Computed values

crystal & case & theory & remark & nuclear quadrupole coupling constant C_Q of ⁷¹Ga [MHz] \\
\hline
amorphous Ga2O3 & Ga atom (bonded to 4 O; 2.53 Å from the defect) at an O vacancy (charge +2; the missing O was bonded to 2 Ga; nearest metals Ga at 2.5 Å, Ga at 2.9 Å, Ga at 3.2 Å, Ga at 3.4 Å and Ga at 3.6 Å) & HSE06 on r²SCAN geometries & such values missed their lab check; a learned potential made the glass; includes a lasting rearrangement of the glass & 12.8 \\
amorphous In-Ga-O with In:Ga = 1:5 & Ga atom (bonded to 6 O at 1.92 to 2.27 Å), defect-free, quenched sample 7 & HSE06 on r²SCAN geometries & such values missed their lab check; a learned potential made the glass & 18.7 \\